At the ωB97M-V//r²SCAN+rVV10 with a CCSD(T) cluster correction level, the reaction BH2* → BH* + H* (decomposition of an adsorbed fragment; the group's H moves to a surface Si atom that is two bonds from its site) at two neighbouring atoms of a step's edge (Si-BH2 and bare Si) on stepped 4H-SiC(000-1) surface with bilayer steps, H-terminated except at the reaction site (cell cross-section 2.62 nm² parallel to the surface) (remark: not checked against measurements) shows a ΔE_rxn of 0.39 eV.
At the optB88-vdW//rev-vdW-DF2 level, HCOOH(ads) → COOH(ads) + H(ads) on acetylacetonate-covered Rh(111) (1.3 ligands/nm²) (1.57 nm² cell, acac: acetylacetonate) (remark: not checked against measurements) shows an energy change of the surface reaction, each species adsorbed on its own of -0.63 eV.
At the optB88-vdW//rev-vdW-DF2 level, the dissociation of adsorbed HCHO into adsorbed HCO and H on Ir(100) (remark: not checked against measurements) shows an energy change of the surface reaction, each species adsorbed on its own of -0.75 eV.
At the optB88-vdW//rev-vdW-DF2 level, HCOOH* → CHOH* + O* on Mo(321) precovered with 5.4 I/nm² (1.11 nm² of surface per periodic cell) (remark: not checked against measurements; the layer rearranges into a higher form than its reference, and a lower one may exist) shows an energy change of the surface reaction, each species adsorbed on its own of -0.97 eV.